## SrCd₅ (P6/mmm)
HSE06 hybrid DFT results
near-Fermi-level density of states (DOS, window half-width ≈ 0.2 eV): 0.398 states/eV per atom